compound & symmetry & case & functional & remark & result \\
\hline
amorphous Ti$_{42}$Si$_{8}$N$_{50}$ with one added P atom & - & starting positions at the largest voids, after relaxation, mean over sites & r²SCAN & a learned potential made the glass & Bader charge of P (at rest) -1.32 e; Bader volume of P (at rest) 22.2 Å³; magnetic moment of P (at rest) 0 μB; distance from P to its nearest atom (at rest) 2.32 Å \\
InP (indium monophosphide) & - & P-site S neighboring P-site C, in the q = 0 charge state & r²SCAN & - & Bader charge of P (mean over 2 atoms 5.4 Å from the defect's centre) -0.83 e; Bader charge of P (one atom 6.2 Å from the defect's centre) -0.83 e; Bader charge of P (one atom 6.3 Å from the defect's centre) -0.82 e \\
hydroxyl-terminated wurtzite ZnO(0001) with bridging OH at a surface density of 5.6 nm⁻² & - & P atom (bonded to 3 H, and to Zn of the surface) of intact adsorbed PH3, coverage 0.92 × 10¹⁴ cm⁻² & r2SCAN on r2SCAN+rVV10 geometries & the slab has an unscreened polarization field; a bond of the surface opens & Bader charge of P (ground state) 1.55 e; Bader charge of P (with the core hole, counting its charge) 0.38 e; adsorbate's gain of Bader electrons with the core hole (which overstates the charge transfer) 0.32 \\
WSi$_{2}$ (tungsten silicide) & I4/mmm & phosphorus trapped by the tungsten vacancy, P adjacent to 7 Si and 1 W & r²SCAN & - & Bader charge of P -1.34 e; Bader volume of P 17.0 Å³ \\
CdTe (cadmium(II) telluride) & - & Te vacancy neighboring Te-site P, charge +1, atom: P with 4 Cd at 2.46 to 2.54 Å, part of the defect & r²SCAN & - & Bader charge of P (ground state) -0.77 e \\
GaN (gallium mononitride) & - & N-site P neighboring Ga-site Ca, charge +1, atom: P with 1 N at 1.82 Å, 3 Ga at 2.16 to 2.28 Å and 1 Ca at 2.64 Å, part of the defect & r²SCAN & - & Bader charge of P (ground state) -0.24 e \\